First-principles data

vdW-DF2 run on NiCuAl3, slab model of the (11-20) surface, approximately 8 Å thick, with In on the outermost Al sites (remark: doubtful) finished: electronic DOS in a window of about ±0.2 eV centered on the Fermi energy = 0.531 states/eV per atom
rMS-RPBEl run on LaOsGe3 (100) in No. 107, 8.8 Å thick film (remark: doubtful) finished: electronic DOS in a window of about ±0.2 eV centered on the Fermi energy = 0.515 states/eV per atom
vdW-DF2 run on SrCu3, slab model of the (11-20) surface, ~10 Å thick (remark: doubtful) finished: electronic DOS in a window of about ±0.2 eV centered on the Fermi energy = 0.509 states/eV per atom
HISS run on Ni6In2C (111) in No. 225, 13.0 Å thick film finished: electronic DOS in a window of about ±0.2 eV centered on the Fermi energy = 0.387 states/eV per atom
r2SCAN+D3(BJ)-ATM+SOC run on CaHg2 in No. 191 finished: electronic DOS in a window of about ±0.2 eV centered on the Fermi energy = 0.405 states/eV per atom, average v_F = 6.413 10⁵ m/s
GGA-PBEsol run on Pd4Au3 (110) in No. 71, 11.4 Å thick film finished: electronic DOS in a window of about ±0.2 eV centered on the Fermi energy = 1.335 states/eV per atom
HSE03 run on HfRhPdSn (110) in No. 216, 9.2 Å thick film finished: electronic DOS in a window of about ±0.2 eV centered on the Fermi energy = 0.520 states/eV per atom
r²SCAN run on Cu2SnP2 (10-11) in No. 164, 8.8 Å thick film finished: electronic DOS in a window of about ±0.2 eV centered on the Fermi energy = 0.422 states/eV per atom
MVS run on Ti2Ni2CuAl5 in P4/mbm, (100) surface, 17.4 Å film finished: electronic DOS in a window of about ±0.2 eV centered on the Fermi energy = 0.443 states/eV per atom
r2SCAN+SOC run on Sc4InBiN2 in No. 187 finished: electronic DOS in a window of about ±0.2 eV centered on the Fermi energy = 0.481 states/eV per atom
LDA run on GeSi3C in No. 166 finished: electronic DOS in a window of about ±0.2 eV centered on the Fermi energy = 0.047 states/eV per atom
r²SCAN run on MoNi3 (10-10) in No. 194, 13.0 Å thick film finished: electronic DOS in a window of about ±0.2 eV centered on the Fermi energy = 0.851 states/eV per atom
MS-PBEl run on ThOsSi3 (100) in No. 107, 6.3 Å thick film finished: electronic DOS in a window of about ±0.2 eV centered on the Fermi energy = 0.342 states/eV per atom
r²SCAN run on Hf3Si (111) in No. 221, 9.7 Å thick film finished: electronic DOS in a window of about ±0.2 eV centered on the Fermi energy = 0.949 states/eV per atom
BEEF-vdW run on RhCo in No. 99 finished: electronic DOS in a window of about ±0.2 eV centered on the Fermi energy = 1.395 states/eV per atom, spin polarization near the Fermi level = -12.66 %, maximum atom-resolved spin moment = 1.718 μB
r2SCAN+D3(BJ)-ATM run on V3Mo2Ru (010) in No. 65, 12.8 Å thick film finished: electronic DOS in a window of about ±0.2 eV centered on the Fermi energy = 0.727 states/eV per atom
LDA run on Nb2Ru in I4/mmm finished: electronic DOS in a window of about ±0.2 eV centered on the Fermi energy = 0.975 states/eV per atom, average v_F = 3.966 10⁵ m/s
r²SCAN run on CoPd, slab model of the (10-10) surface, roughly 9 Å in thickness, a {211} face of the cubic parent, outermost palladium substituted with iridium finished: electronic DOS in a window of about ±0.2 eV centered on the Fermi energy = 1.032 states/eV per atom, spin polarization near the Fermi level = -58.71 %, maximum atom-resolved spin moment = 2.093 μB
vdW-DF-C09 run on TiPt2Zn2 (001) in No. 12, 13.3 Å thick film finished: electronic DOS in a window of about ±0.2 eV centered on the Fermi energy = 0.409 states/eV per atom
HISS run on HfTaW2Si2 (110) in No. 42, 6.5 Å thick film finished: electronic DOS in a window of about ±0.2 eV centered on the Fermi energy = 0.387 states/eV per atom
LDA run on SrNiGe2 in No. 166 finished: electronic DOS in a window of about ±0.2 eV centered on the Fermi energy = 0.335 states/eV per atom, average v_F = 6.558 10⁵ m/s
WC run on VGe2 (100) in No. 139, 8.1 Å thick film finished: electronic DOS in a window of about ±0.2 eV centered on the Fermi energy = 0.667 states/eV per atom, spin polarization near the Fermi level = 8.76 %, maximum atom-resolved spin moment = 1.744 μB
rev-vdW-DF2 run on VCl3 in R-3, sheet, 2 layers finished: electronic DOS in a window of about ±0.2 eV centered on the Fermi energy = 0.974 states/eV per atom, spin polarization near the Fermi level = 100 %, maximum atom-resolved spin moment = 1.845 μB
HSE run on ZrPdSi (10-10) in No. 189, 5.7 Å thick film finished: electronic DOS in a window of about ±0.2 eV centered on the Fermi energy = 0.548 states/eV per atom
SG4 run on RhInBi (110) in No. 216, 11.4 Å thick film (remark: doubtful) finished: electronic DOS in a window of about ±0.2 eV centered on the Fermi energy = 0.515 states/eV per atom
r²SCAN run on Ti2MoAu in P4/mmm, (110) surface, 11.3 Å film finished: electronic DOS in a window of about ±0.2 eV centered on the Fermi energy = 0.816 states/eV per atom
vdW-DF run on CaNi2In2 (100) in No. 139, 4.3 Å thick film finished: electronic DOS in a window of about ±0.2 eV centered on the Fermi energy = 0.702 states/eV per atom
r2SCAN+SOC run on CsF2 in I4/mmm, (001) surface, 17.8 Å film finished: electronic DOS in a window of about ±0.2 eV centered on the Fermi energy = 0.478 states/eV per atom
HSE run on ThSb in Pm-3m, (110) surface, 10.8 Å film finished: electronic DOS in a window of about ±0.2 eV centered on the Fermi energy = 0.671 states/eV per atom
HSE run on VNi2Ge in No. 11 finished: electronic DOS in a window of about ±0.2 eV centered on the Fermi energy = 0.382 states/eV per atom
MS1 run on L11-ordered AuCu (11-20), 12.7 Å thick film finished: electronic DOS in a window of about ±0.2 eV centered on the Fermi energy = 0.331 states/eV per atom
r²SCAN run on CaCoSb2 in P4/nmm finished: electronic DOS in a window of about ±0.2 eV centered on the Fermi energy = 0.475 states/eV per atom, spin polarization near the Fermi level = 1.30 %, maximum atom-resolved spin moment = 1.036 μB